First-principles data

In4NAs3 (R3m) by r2SCAN+D4 → calculated electronic band gap 0.00 eV